{"formula": "Ag2GaBO4", "sg": "I-4", "xc": "HSE", "formation enthalpy [eV/atom]": -1.42}
{"formula": "palladosilicide (Pd2Si)", "case": "Mn-on-Si substitution (MnSi) (site 1 of 2), x_Mn = 16.7%", "xc": "HISS", "electronic DOS in a window of about ±0.4 eV centered on the Fermi energy [states/eV per atom]": 0.232, "degree of spin polarisation around EF [%]": 2.38, "total spin magnetic moment of the cell [μB]": 4.942, "largest local magnetic moment (spin contribution) [μB]": 4.512}
{"formula": "Y3Ni8Ag", "sg": "Cm", "case": "neutral Y vacancy (VY) (next to 1 Ag, 12 Ni and 3 Y), 36-site supercell", "xc": "HSEsol", "electronic DOS in a window of about ±0.4 eV centered on the Fermi energy [states/eV per atom]": 0.582}
{"formula": "Yb3Co (100) surface", "sg": "Pnma", "case": "7.1-Å-thick slab", "xc": "r2SCAN+rVV10", "remark": "doubtful: it includes the strain energy of another functional's geometry", "specific surface energy [J/m2]": 0.95}
{"formula": "Ru2CoPtAl4", "sg": "Cmmm", "case": "neutral Co vacancy, 32-atom cell, from the pure elements", "xc": "PET-OMat-S (machine-learned potential)", "formation enthalpy [eV]": 1.27}
{"formula": "VWGeSi3 (110) surface", "sg": "P4mm", "case": "4.5-Å-thick slab", "xc": "r²SCAN", "electronic DOS in a window of about ±0.2 eV centered on the Fermi energy [states/eV per atom]": 0.623}
{"formula": "Sr2CaInN", "sg": "P4/mmm", "xc": "r2SCAN+SOC", "electronic DOS in a window of about ±0.4 eV centered on the Fermi energy [states/eV per atom]": 0.766}
{"formula": "NbMo2Pt (110) surface", "sg": "Ama2", "case": "8.2-Å-thick slab", "xc": "r²SCAN", "work function [eV]": 4.34}
{"formula": "Zr3CoNi2Al3", "case": "(10-10) surface slab, around 12 Å in thickness, indices relative to the ordered structure's axes", "xc": "TASK", "work function [eV]": 3.35}
{"formula": "Fe5Pt4Ni (110) surface", "sg": "Pmmm", "case": "8.6-Å-thick slab", "xc": "GGA-PBEsol", "specific surface energy [J/m2]": 2.15}
{"formula": "ordered Rb0.5K0.5MgH3", "sg": "P4/mmm", "case": "Na-on-K substitution (NaK), on 1 of 4 sublattice sites", "xc": "PET-OMat-S+D3(BJ) (machine-learned potential)", "ΔE_sub [eV]": 0.50}
{"formula": "MgYCu", "sg": "Pbcm", "xc": "r²SCAN", "electronic DOS in a window of about ±0.4 eV centered on the Fermi energy [states/eV per atom]": 0.636}
{"formula": "Hf3Ta2NbC6", "sg": "P-3m1", "xc": "HSE12s", "electronic DOS in a window of about ±0.4 eV centered on the Fermi energy [states/eV per atom]": 0.230}
{"formula": "BaPdNiZn (11-20) surface", "sg": "R3m", "case": "8.6-Å-thick slab", "xc": "HSE", "work function [eV]": 2.84}
{"formula": "AgZnGa (110) surface", "sg": "I4mm", "case": "12.2-Å-thick slab", "xc": "TASK", "calculated electronic band gap [eV]": 0.00}
{"formula": "CsAlSe2 (100) surface", "sg": "C2/c", "case": "10.6-Å-thick slab", "xc": "HSE", "calculated electronic band gap [eV]": 3.08}
{"formula": "Cs2RbFeF6", "sg": "Fm-3m", "case": "neutral Rb self-interstitial (Rb_i), 30-site supercell", "xc": "GGA-PBEsol", "total spin magnetic moment of the cell [μB]": 14, "largest local magnetic moment (spin contribution) [μB]": 3.949}
{"formula": "Pt2CuAl3", "sg": "P-4m2", "case": "Pb-on-Al substitution (PbAl) (next to 4 Pt), on 1 of 12 sublattice sites", "xc": "vdW-DF2", "electronic DOS in a window of about ±0.4 eV centered on the Fermi energy [states/eV per atom]": 0.391}
{"formula": "MoSeTe", "sg": "P6_3mc", "xc": "LDA", "effective mass of electrons [mₑ]": 0.53}
{"formula": "SrTiO3", "sg": "R-3c", "case": "La-on-Sr substitution (LaSr), on 1 of 8 sublattice sites", "xc": "LDA", "remark": "doubtful: it includes the strain energy of another functional's geometry", "ΔE_sub [eV]": -1.21}
{"formula": "Ta2Pd9Ga", "sg": "P4/mmm", "case": "neutral Pd vacancy (VPd) (site 4 of 4), 24-site supercell", "xc": "GGA-PBEsol", "electronic DOS in a window of about ±0.4 eV centered on the Fermi energy [states/eV per atom]": 0.627}
{"formula": "MnFe2Pt2Ni5", "sg": "P4mm", "case": "Ga-on-Ni substitution (GaNi) (site 5 of 5), x_Ga = 5%", "xc": "GGA-PBEsol", "electronic DOS in a window of about ±0.4 eV centered on the Fermi energy [states/eV per atom]": 1.150, "degree of spin polarisation around EF [%]": -29.22, "total spin magnetic moment of the cell [μB]": 47.82, "largest local magnetic moment (spin contribution) [μB]": 3.194}
{"formula": "AgSi2Bi2As", "sg": "Cc", "xc": "PET-OMAD-S (machine-learned potential)", "cell volume per atom [Å³ per atom]": 27.4}
{"formula": "Ir4Co (110) surface", "sg": "I4/m", "case": "4.2-Å-thick slab", "xc": "GGA-PBEsol", "specific surface energy [J/m2]": 3.56}
{"formula": "NiAs-type AlP", "sg": "P6_3/mmc", "xc": "LDA", "electronic DOS in a window of about ±0.4 eV centered on the Fermi energy [states/eV per atom]": 0.194}
{"formula": "Ti6TaSiC4", "sg": "P-6m2", "xc": "HSE", "electronic DOS in a window of about ±0.4 eV centered on the Fermi energy [states/eV per atom]": 0.368}
{"formula": "LaZnIn", "sg": "P63mc", "case": "Ag substituting for Zn, 1 in 8", "xc": "GGA-PBEsol", "ΔE_sub [eV]": 0.31}
{"formula": "NbPt", "sg": "P4/mmm", "case": "neutral Pt vacancy (VPt), 32-atom supercell, Nb-rich conditions", "xc": "BEEF-vdW", "remark": "doubtful: it includes the strain energy of another functional's geometry", "formation enthalpy [eV]": 2.09}
{"formula": "Hf5Al11", "sg": "P4mm", "case": "Ni-on-Al substitution (NiAl) (site 2 of 7), on 1 of 22 sublattice sites", "xc": "OFR2", "electronic DOS in a window of about ±0.4 eV centered on the Fermi energy [states/eV per atom]": 0.388}
{"formula": "stannite Cu2ZnGeSe4", "case": "Al-on-Ge substitution (AlGe), on 1 of 4 sublattice sites", "xc": "LDA", "remark": "doubtful: it includes the strain energy of another functional's geometry", "ΔE_sub [eV]": -1.54}
{"formula": "scheelite-type BaMoO4", "case": "P-on-Mo substitution (PMo), on 1 of 4 sublattice sites", "xc": "r²SCAN", "total spin magnetic moment of the cell [μB]": 1, "largest local magnetic moment (spin contribution) [μB]": 0.190}
{"formula": "Sr2ZnTe2F2", "sg": "P-4m2", "case": "O-on-F substitution (OF) (site 2 of 2), on 1 of 8 sublattice sites", "xc": "r²SCAN", "ΔE_sub [eV]": 2.50}